Calculated properties

compound  case  theory  remark  result
InGaZnO4 (amorphous, quench rate = 3 K/ps)  Zn atom (bonded to 4 O; 2.56 Å from the defect) at interstitial H (charge -1; as a hydroxyl; nearest metals In at 2.5 Å, Zn at 2.6 Å, In at 2.6 Å, Ga at 2.8 Å and Zn at 2.8 Å)  DFT (r2SCAN)  such values missed their lab check; a learned potential made the glass; it may ionize in a larger cell; metals trap two of the electrons, and in HSE06 such forms are almost never as stable as charge +1  quadrupole coupling C_Q of ⁶⁷Zn -12.8 MHz; field-gradient asymmetry η 0.59
non-crystalline In–Ga–Zn oxide with [In]:[Ga]:[Zn] = 1:3:6  Zn atom (bonded to 3 O and 1 H; to 4 O without the defect; 1.88 Å from the defect) at an O vacancy holding one H (charge -1; as H on metal; the missing O was bonded to 1 Ga and 3 Zn; nearest metals Ga at 1.8 Å, Zn at 1.9 Å, Zn at 2.2 Å, Zn at 2.6 Å and Zn at 3.3 Å)  DFT (r2SCAN)  such values missed their lab check; a learned potential made the glass; metals trap two of the electrons, and in HSE06 such forms are almost never as stable as charge +1; the sign means little, as η is near 1  quadrupole coupling C_Q of ⁶⁷Zn -22.4 MHz; field-gradient asymmetry η 0.95
amorphous In-Ga-Zn oxide (In:Ga:Zn = 1:1:2)  Zn atom (bonded to 4 O at 1.91 to 2.06 Å), defect-free, quenched sample 4  LAK on r2SCAN geometries  such values missed their lab check; a learned potential made the glass  quadrupole coupling C_Q of ⁶⁷Zn 15.1 MHz
non-crystalline Ga-Zn oxide of metal composition Ga:Zn = 1:2  Zn atom (bonded to 5 O at 1.90 to 2.40 Å), quenched sample no. 1, free of defects  HSE06 on r2SCAN geometries  such values missed their lab check; a learned potential made the glass  quadrupole coupling C_Q of ⁶⁷Zn -23.3 MHz
amorphous In-Zn oxide (In:Zn = 1:3)  Zn atom (bonded to 4 O; to 5 O without the defect; 2.11 Å from the defect) at an O vacancy holding two H (charge +2; as one H on metal and a hydroxyl; the missing O was bonded to 2 In and 2 Zn; nearest metals Zn at 1.8 Å, Zn at 2.3 Å, In at 2.5 Å, In at 2.6 Å and Zn at 2.8 Å)  HSE06 on r2SCAN geometries  such values missed their lab check; a learned potential made the glass  quadrupole coupling C_Q of ⁶⁷Zn 36.4 MHz
non-crystalline In–Ga–Zn oxide with [In]:[Ga]:[Zn] = 1:1:4  Zn atom (bonded to 5 O; to 4 O without the defect; 2.59 Å from the defect) at interstitial H (charge -1; as a hydroxyl; nearest metals Zn at 2.5 Å, In at 2.5 Å, Zn at 2.6 Å, Zn at 2.6 Å and In at 2.7 Å)  DFT (r2SCAN)  such values missed their lab check; a learned potential made the glass; it may ionize in a larger cell; metals trap two of the electrons, and in HSE06 such forms are almost never as stable as charge +1; includes a lasting rearrangement of the glass  quadrupole coupling C_Q of ⁶⁷Zn 22.0 MHz; field-gradient asymmetry η 0.11
non-crystalline In–Ga–Zn oxide with [In]:[Ga]:[Zn] = 3:1:2  Zn atom (bonded to 4 O; 3.76 Å from the defect) at an O vacancy (charge +2; the missing O was bonded to 1 In, 1 Ga and 2 Zn; nearest metals Zn at 2.0 Å, Zn at 2.3 Å, In at 2.6 Å, Ga at 2.6 Å and In at 3.3 Å)  LAK on r2SCAN geometries  such values missed their lab check; a learned potential made the glass  quadrupole coupling C_Q of ⁶⁷Zn -28.9 MHz
amorphous Ga-Zn oxide (Ga:Zn = 1:5)  Zn atom (bonded to 3 O at 1.84 to 1.92 Å), defect-free, quenched sample 2  r2SCAN with semicore states  such values missed their lab check; a learned potential made the glass  quadrupole coupling C_Q of ⁶⁷Zn 53.8 MHz
amorphous In-Ga-Zn oxide (In:Ga:Zn = 2:1:3)  Zn atom (bonded to 4 O; 3.37 Å from the defect) at an O vacancy (charge 0; the missing O was bonded to 2 In, 1 Ga and 1 Zn; nearest metals In at 1.9 Å, In at 2.2 Å, Ga at 2.4 Å, Zn at 3.0 Å and Zn at 3.4 Å)  HSE06 on r2SCAN geometries  such values missed their lab check; a learned potential made the glass; includes a lasting rearrangement of the glass  quadrupole coupling C_Q of ⁶⁷Zn 21.4 MHz
non-crystalline In–Ga–Zn oxide with [In]:[Ga]:[Zn] = 1:3:2  Zn atom (neighbours O at 1.91, 1.92 and 2.02 Å; H at 1.87 Å; nearest metal Ga at 2.96 Å; 1.87 Å from the defect) at interstitial H (charge -1; as H on metal; nearest metals Zn at 1.9 Å, In at 1.9 Å, Ga at 2.6 Å, In at 2.8 Å and Zn at 2.8 Å)  DFT (r2SCAN)  such values missed their lab check; a learned potential made the glass; usually not the lowest form at this charge; includes a lasting rearrangement of the glass  quadrupole coupling C_Q of ⁶⁷Zn -32.8 MHz; field-gradient asymmetry η 0.84